[LAK] Mg4Zn3O7 [R-3m], R-3m order with 43% unlike pairs (remark: doubtful: it includes the strain energy of another functional's geometry): relative energy vs. the R-3m ordering with 14% heteroatomic pairs = -1.452 meV atom⁻¹